Simulation summary

calcium metagermanate (Pm-3m, no. 221), on the lattice of CaSiO3 by r²SCAN -> lowest zone-center optical phonon frequency (negative if imaginary) 226.8 cm^-1, direction-averaged optical dielectric constant 3.706, directionally averaged long-wavelength refractive index 1.925, birefringence (ne − no) 0.000
wurtzite GaN (P63mc), +3% biaxial strain in the (10-10) plane, other dimensions held by r²SCAN -> mean nearest-neighbor separation 1.972 Å, minimum first-shell distance around Ga 1.972 Å, longest Ga bond length in the first coordination shell 2.003 Å
TaGeSi (C2/c, no. 15) by GGA-PBEsol -> near-Fermi-level density of states (DOS, window half-width ≈ 0.2 eV) 0.359 states/eV per atom, directionally averaged bare plasma frequency 4.303 eV, direction-averaged resistivity scaling figure of merit (ρ0λ) 15.78 10⁻¹⁶ Ω m²
Al6AgCuTi4 (C2/m, no. 12) by EAM (force field) (remark: doubtful: it relaxed to a cell whose proportions differ from the given one's by over 8%) -> V/N 17 A^3/atom